Calculations on a surface Pt atom (bonded to H and 9 Pt; level with the adsorbate-free surface's top heavy atom; one of 2 alike) beside reacted SiH(NMe2)3 (split into C6H18N3Si (on Pt) and H (on Pt)) on clean Pt(111) surface (adsorption density 0.94 nm⁻²) with RPBE ΔSCF on r²SCAN+rVV10 geometries (remark: its lab check passed, but had no case like this; other products may be lower) yield a BE(Pt 4f7/2) relative to the Fermi edge with single-line experimental calibration of 70.87 eV and a Pt 4f7/2 CLS relative to the substrate component of -0.19 eV.